Calculated properties

Ba2WO5 (space group Pnma), +2.25% shear strain between [001] and [100] by DFT (r2SCAN) -> strain energy per atom 1.226 meV per atom, shear stress 1.127 GPa